HSE06 with spin–orbit coupling run on Bi(HSeO3)(SeO3) [Cmc21], holes finished: Seebeck coefficient at 900 K (doping 1e+18 per cm³) = 796 μV/K, Seebeck coefficient at 900 K (doping 1e+19 per cm³) = 598 μV/K, Seebeck coefficient at 900 K (doping 1e+20 per cm³) = 400 μV/K, Seebeck coefficient at 900 K (doping 1e+21 per cm³) = 208 μV/K
HSE06 with spin–orbit coupling run on KMgAsO4·6H2O [Pmn21], electrons finished: Seebeck coefficient at 900 K (doping 1e+18 per cm³) = -553 μV/K, Seebeck coefficient at 900 K (doping 1e+19 per cm³) = -356 μV/K, Seebeck coefficient at 900 K (doping 1e+20 per cm³) = -172 μV/K
r2SCAN with spin–orbit coupling run on chalcopyrite-ordered GaSb0.5As0.5, free carriers (electrons) (remark: The undoped crystal's own electrons and holes change the coefficient by 10 μV/K or more up to 10¹⁸ per cm³ at 900 K, and the second set's often at heavier doping and lower temperature too. Those values hang on the gap, and on giving electrons and holes the same relaxation time. r2SCAN usually makes a gap too narrow. HSE06 gives these bands a gap of 0.97 eV) finished: Seebeck coefficient at 900 K (doping 1e+18 per cm³) = -407 μV/K, Seebeck coefficient at 900 K (doping 1e+19 per cm³) = -304 μV/K, Seebeck coefficient at 900 K (doping 1e+20 per cm³) = -188 μV/K
r2SCAN with spin–orbit coupling run on high-pressure clinoenstatite (MgSiO3) [C2/c], holes finished: Seebeck coefficient at 900 K (doping 1e+18 per cm³) = 811 μV/K, Seebeck coefficient at 900 K (doping 1e+19 per cm³) = 613 μV/K, Seebeck coefficient at 900 K (doping 1e+20 per cm³) = 414 μV/K, Seebeck coefficient at 900 K (doping 1e+21 per cm³) = 215 μV/K